Calculated properties

1. Pca2_1 HfO2:Sc with 6.25% Sc on the cation sublattice and 1.56% compensating plus 3.12% uncompensated V_O on the O sublattice, stress-free, one quasi-random Hf30Sc2O61 cell: r²SCAN+rVV10 (remark: not checked against measurements) mean static dielectric constant at fixed strain 21.1, tr(ε_∞)/3 5.07, low-frequency dielectric constant along [100], the long axis, at constant strain 18.9, static dielectric tensor component ε_22 at constant strain 22.3, static dielectric constant along the polar c axis at fixed strain 22.3
2. tetragonal (P42/nmc) Hf0.5Zr0.5O2 with Ca on 3.12% of the cation sites and compensating vacancies on 1.56% of the O sites, clamped to the polar phase's (111) plane at -2% biaxial strain, in its own lowest orientation, one quasi-random Zr16Hf15CaO63 cell: r²SCAN+rVV10 (remark: this method missed its lab check; the tetragonal cell is distorted, and is tetragonal only on average) mean static dielectric constant at fixed strain 27.6, strain-clamped static relative permittivity normal to the film, c axis at about 55° to the normal 28.9, minimum principal static dielectric constant (clamped, constant strain) 21.3, middle eigenvalue of the static dielectric tensor at fixed strain 30.3, maximum principal value of the clamped static dielectric tensor (constant strain) 31.2
3. tetragonal (P42/nmc) Hf0.5Zr0.5O2 with Sn on 18.8% of the cation sites, stress-free, one quasi-random Hf13Zr13Sn6O64 cell: PBEsol (remark: the same calculation in r2SCAN+rVV10 missed its lab check; linear only in small fields; functionals disagree widely; the atoms moved further after the cell was relaxed, which leaves some stress) mean static dielectric constant at fixed strain 52.1, minimum principal static dielectric constant (clamped, constant strain) 18.1, middle eigenvalue of the static dielectric tensor at fixed strain 57.7, maximum principal value of the clamped static dielectric tensor (constant strain) 80.4
4. (In, Li) co-doped rutile TiO2 (1 Ti-site In and 1 interstitial Li in 8 f.u.), lowest arrangement found, stress-free, space group P1, the ideal rutile cell's axes a ≤ b, single domain at 0 K and fixed strain: r²SCAN+rVV10 with PBEsol's Born charges and ε∞ (remark: this method missed its lab check; functionals disagree on how polar it is; the cell is polar, so this may be a frozen ferroelectric's response; undoped rutile TiO2 comes out much too soft) isotropic average of the static dielectric tensor 94.1, static k-value in the a direction 81.0, static dielectric constant along b 102, static k value in the c direction 98.9
5. monoclinic ZrO2 (P21/c) alloyed with Y and V at 3.12% and 3.12% of the metal sites, respectively, stress-free, one quasi-random Zr30YVO64 cell: r2SCAN mean static dielectric constant at fixed strain 21.2, minimum principal static dielectric constant (clamped, constant strain) 17.0, middle eigenvalue of the static dielectric tensor at fixed strain 22.1, maximum principal value of the clamped static dielectric tensor (constant strain) 24.6
6. perovskite-phase SrTiO3 with Zr occupying 1 of the Ti sites in 4 formula units, (001) film at +1% biaxial strain, space group P1, pseudocubic axes a ≤ b, single domain at 0 K and fixed strain: PBEsol (remark: the same calculation in r2SCAN+rVV10 missed its lab check; for one orientation of the dopants; the cell is polar, so this may be a frozen ferroelectric's response; omits the quantum motion that keeps real SrTiO3 non-polar) isotropic average of the static dielectric tensor 60.9, static k value in the film thickness direction 51.8, static k-value in the a direction 64.1, static dielectric constant along b 66.8, static k value in the c direction 51.8
7. HfO2 (polar orthorhombic, No. 29) doped with Sc and P on 9.38% and 9.38% of the cation sites respectively, stress-free, one quasi-random Hf26Sc3P3O64 cell: r2SCAN mean static dielectric constant at fixed strain 21.7, low-frequency dielectric constant along [100], the long axis, at constant strain 19.2, static dielectric tensor component ε_22 at constant strain 21.3, static dielectric constant along the polar c axis at fixed strain 24.6
8. (Lu, Nb)-codoped t-ZrO2 (P42/nmc) with dopants on 12.5% and 12.5% of cation sites, respectively, stress-free, one quasi-random Zr24Lu4Nb4O64 cell: r2SCAN (remark: the same calculation in r2SCAN+rVV10 missed its lab check) mean static dielectric constant at fixed strain 38.6, minimum principal static dielectric constant (clamped, constant strain) 21.5, middle eigenvalue of the static dielectric tensor at fixed strain 45.8, maximum principal value of the clamped static dielectric tensor (constant strain) 48.5
9. polar orthorhombic (Pca21) ZrO2 with La on 3.12% of the cation sites and Nb on 3.12% of the cation sites, stress-free, one quasi-random Zr30LaNbO64 cell: LDA mean static dielectric constant at fixed strain 25.7, low-frequency dielectric constant along [100], the long axis, at constant strain 22.1, static dielectric tensor component ε_22 at constant strain 28.0, static dielectric constant along the polar c axis at fixed strain 26.9
10. polar orthorhombic (Pca21) ZrO2 with Cd on 3.12% of the cation sites and compensating vacancies on 1.56% of the O sites, stress-free, one quasi-random Zr31CdO63 cell: r2SCAN mean static dielectric constant at fixed strain 25.7, low-frequency dielectric constant along [100], the long axis, at constant strain 21.9, static dielectric tensor component ε_22 at constant strain 27.2, static dielectric constant along the polar c axis at fixed strain 28.0
11. polar orthorhombic (Pca21) ZrO2 with Ce on 18.8% of the cation sites, stress-free, one quasi-random Zr26Ce6O64 cell: r2SCAN mean static dielectric constant at fixed strain 31.5, low-frequency dielectric constant along [100], the long axis, at constant strain 24.7, static dielectric tensor component ε_22 at constant strain 31.4, static dielectric constant along the polar c axis at fixed strain 38.4
12. (Ga, Ta)-codoped t-ZrO2 (P42/nmc) with dopants on 3.12% and 3.12% of cation sites, respectively, stress-free, one quasi-random Zr30GaTaO64 cell: HSE06 (remark: the same calculation in r2SCAN+rVV10 missed its lab check; linear only in small fields) mean static dielectric constant at fixed strain 65.0, minimum principal static dielectric constant (clamped, constant strain) 18.5, middle eigenvalue of the static dielectric tensor at fixed strain 82.4, maximum principal value of the clamped static dielectric tensor (constant strain) 94.0
13. polar orthorhombic (Pca21) ZrO2 with Ti on 6.25% of the cation sites, (001) film at 0% biaxial strain, one quasi-random Zr30Ti2O64 cell: r²SCAN+rVV10 (remark: not checked against measurements) mean static dielectric constant at fixed strain 27.8, out-of-plane static dielectric constant at fixed strain 30.6, tr(ε_∞)/3 5.17, low-frequency dielectric constant along [100], the long axis, at constant strain 22.8, static dielectric tensor component ε_22 at constant strain 30.0, static dielectric constant along the polar c axis at fixed strain 30.6
14. RP-structured Sr3Hf2O7, (001) film at 0% biaxial strain, space group Cmc21, the ideal Ruddlesden-Popper cell's axes a ≤ b, single domain at 0 K and fixed strain: LDA (remark: not checked against measurements) isotropic average of the static dielectric tensor 23.2, static k value in the film thickness direction 17.0, static k-value in the a direction 26.4, static dielectric constant along b 26.4, static k value in the c direction 17.0
15. monoclinic (P21/c) ZrO2 with Y on 12.5% of the cation sites and compensating vacancies on 3.12% of the O sites, with the dopants filling adjacent cation planes in turn, normal to the polar phase's a axis, stress-free, Zr28Y4O62 cell: HSE06 mean static dielectric constant at fixed strain 18.8, tr(ε_∞)/3 4.36, minimum principal static dielectric constant (clamped, constant strain) 16.0, middle eigenvalue of the static dielectric tensor at fixed strain 19.4, maximum principal value of the clamped static dielectric tensor (constant strain) 20.8
16. La-doped, O-deficient tetragonal HfO2 (P42/nmc) with La on 6.25% of cation sites and compensating vacancies on 1.56% of O sites, clamped to the polar phase's (001) plane at -1% biaxial strain, in its own lowest orientation, one quasi-random Hf30La2O63 cell: r²SCAN+rVV10 (remark: this method missed its lab check; the tetragonal cell is distorted, and is tetragonal only on average) mean static dielectric constant at fixed strain 27.0, zero-frequency out-of-plane permittivity, strain-clamped, with in-plane fourfold axis 33.7, minimum principal static dielectric constant (clamped, constant strain) 22.1, middle eigenvalue of the static dielectric tensor at fixed strain 25.0, maximum principal value of the clamped static dielectric tensor (constant strain) 33.9
17. polar Pca2₁ phase of HfO2 doped with N on 9.38% of anion sites and compensated by vacancies on 4.69% of O sites, stress-free, Hf32O55N6 cell: PBEsol mean static dielectric constant at fixed strain 24.8, low-frequency dielectric constant along [100], the long axis, at constant strain 21.6, static dielectric tensor component ε_22 at constant strain 24.4, static dielectric constant along the polar c axis at fixed strain 28.4
18. monoclinic (P21/c) Hf0.5Zr0.5O2 with Al on 3.12% and Y on 3.12% of cation sites and compensating vacancies on 1.56% of O sites, stress-free, one quasi-random Hf15Zr15AlYO63 cell: PBEsol mean static dielectric constant at fixed strain 19.6, minimum principal static dielectric constant (clamped, constant strain) 16.5, middle eigenvalue of the static dielectric tensor at fixed strain 20.6, maximum principal value of the clamped static dielectric tensor (constant strain) 21.6
19. Si-doped Pca21 HfO2, 12.5% of cation sites, with (100)-layered dopants occupying adjacent cation planes in sequence, stress-free, Hf28Si4O64 cell: PBEsol mean static dielectric constant at fixed strain 23.1, low-frequency dielectric constant along [100], the long axis, at constant strain 19.2, static dielectric tensor component ε_22 at constant strain 24.6, static dielectric constant along the polar c axis at fixed strain 25.5
20. monoclinic (P21/c) HfO2 with Sr on 3.12% of the cation sites and compensating vacancies on 1.56% of the O sites, clamped to the polar phase's (111) plane at +2% biaxial strain, in its own lowest orientation, one quasi-random Hf31SrO63 cell: LDA (remark: not checked against measurements) mean static dielectric constant at fixed strain 18.4, static ε^S_33 in the film frame, long axis at ~55° and twofold axis at ~55° to the film normal, normal within the obtuse monoclinic angle 19.4, tr(ε_∞)/3 5.08, minimum principal static dielectric constant (clamped, constant strain) 15.6, middle eigenvalue of the static dielectric tensor at fixed strain 19.5, maximum principal value of the clamped static dielectric tensor (constant strain) 20.1
21. tetragonal (P42/nmc) ZrO2 with La on 6.25% of the cation sites, Ti on 3.12% of the cation sites and compensating vacancies on 1.56% of the O sites, stress-free, one quasi-random Zr29La2TiO63 cell: LDA (remark: the same calculation in r2SCAN+rVV10 missed its lab check) mean static dielectric constant at fixed strain 39.6, minimum principal static dielectric constant (clamped, constant strain) 25.1, middle eigenvalue of the static dielectric tensor at fixed strain 42.6, maximum principal value of the clamped static dielectric tensor (constant strain) 51.0
22. rutile-structured TiO2, (101) film strained 50% of the way to the lattice of MoO2, space group P1, the ideal rutile cell's axes, single domain at 0 K and fixed strain: PBEsol (remark: the same calculation in r2SCAN+rVV10 missed its lab check; undoped rutile TiO2 comes out much too soft) isotropic average of the static dielectric tensor 253, static k value in the film thickness direction 289, static k-value in the a direction 147, static dielectric constant along b 168, static k value in the c direction 443
23. Pca2₁ Hf0.5Zr0.5O2 with 9.38% Ti on the cation sites, stress-free, one quasi-random Zr15Hf14Ti3O64 cell: HSE06 mean static dielectric constant at fixed strain 26.1, low-frequency dielectric constant along [100], the long axis, at constant strain 21.3, static dielectric tensor component ε_22 at constant strain 28.3, static dielectric constant along the polar c axis at fixed strain 28.7
24. tetragonal (P42/nmc) HfO2 with La on 12.5% of the cation sites and compensating vacancies on 3.12% of the O sites, with the dopants clustered on neighbouring sites, stress-free, Hf28La4O62 cell: r2SCAN (remark: the same calculation in r2SCAN+rVV10 missed its lab check; the tetragonal cell is distorted, and is tetragonal only on average) mean static dielectric constant at fixed strain 29.0, minimum principal static dielectric constant (clamped, constant strain) 23.3, middle eigenvalue of the static dielectric tensor at fixed strain 28.7, maximum principal value of the clamped static dielectric tensor (constant strain) 35.1